{"compound": "Br8 Y5", "space_group": "C2/m, monoclinic", "method": "r2SCAN+rVV10", "interband part of Im ε(ω) at a photon energy of 0.5 eV": 4.0, "interband part of Im ε(ω) at a photon energy of 0.75 eV": 0.51, "interband part of Im ε(ω) at a photon energy of 1 eV": 1.4, "interband part of Im ε(ω) at a photon energy of 1.25 eV": 4.0, "interband part of Im ε(ω) at a photon energy of 1.5 eV": 2.1, "interband part of Im ε(ω) at a photon energy of 2 eV": 7.7}
{"compound": "Ag5 Ga3", "space_group": "Pmm2, orthorhombic", "method": "r2SCAN", "interband part of Im ε(ω) at a photon energy of 3 eV": 8.0, "interband part of Im ε(ω) at a photon energy of 5 eV": 3.6}
{"compound": "Pb3 Th5", "space_group": "P6₃/mcm, hexagonal", "method": "r2SCAN", "interband part of Im ε(ω) at a photon energy of 0.5 eV": 46, "interband part of Im ε(ω) at a photon energy of 0.75 eV": 38, "interband part of Im ε(ω) at a photon energy of 1 eV": 39, "interband part of Im ε(ω) at a photon energy of 1.25 eV": 33, "interband part of Im ε(ω) at a photon energy of 1.5 eV": 28, "interband part of Im ε(ω) at a photon energy of 2 eV": 23}
{"compound": "Ir4 Mg1 Nb3", "space_group": "P4/mmm, tetragonal", "method": "r2SCAN", "interband part of Im ε(ω) at a photon energy of 0.5 eV": 59, "interband part of Im ε(ω) at a photon energy of 0.75 eV": 32, "interband part of Im ε(ω) at a photon energy of 1 eV": 14, "interband part of Im ε(ω) at a photon energy of 1.25 eV": 9.8, "interband part of Im ε(ω) at a photon energy of 1.5 eV": 14, "interband part of Im ε(ω) at a photon energy of 2 eV": 27}
{"compound": "TiVGa2", "space_group": "P4/mmm", "method": "r2SCAN", "interband part of Im ε(ω) at a photon energy of 3 eV": 14, "interband part of Im ε(ω) at a photon energy of 5 eV": 10}
{"compound": "YGe3", "space_group": "Cmcm", "method": "r2SCAN", "interband part of Im ε(ω) at a photon energy of 3 eV": 14, "interband part of Im ε(ω) at a photon energy of 5 eV": 9.1}
{"compound": "Ge4 Pt2 Y3", "space_group": "C2/m, monoclinic", "method": "r2SCAN", "interband part of Im ε(ω) at a photon energy of 3 eV": 10, "interband part of Im ε(ω) at a photon energy of 5 eV": 9.8}
{"compound": "Ag3 Mg1 Sn1", "space_group": "Cmcm, orthorhombic", "method": "r2SCAN", "interband part of Im ε(ω) at a photon energy of 3 eV": 12, "interband part of Im ε(ω) at a photon energy of 5 eV": 3.5}